CsRb2Ca2Cl7 [#139] by r²SCAN+rVV10 → formation energy -2.59 eV/atom
ordered Ni3In0.2Al0.8 [#123] by r2SCAN → formation energy -0.34 eV/atom